[r²SCAN] KTe2 [Immm]: smallest eigenvalue of the plasma frequency tensor = 0.42 eV, E_p,mid/E_p,max of the three principal plasma energies = 0.89, solar absorptance of a flat surface = 32 %, luminous transmittance in daylight (10 nm film) = 79 %, negative of the ratio of the real to the imaginary part of the permittivity at 633 nm = 10.56, spectral reflectance at 633 nm = 68 %